* Pca21-phase ZrO2 with strontium on 3.12% of its cation sites, 1.56% of its O sites vacant to compensate and a further 1.56% vacant without compensation, zero stress, one Zr31SrO62 special quasirandom structure (SQS): r2SCAN+rVV10 mean Born effective charge of Sr 2.72 e, mean Born effective charge of Zr 5.30 e, mean Born effective charge of O -2.69 e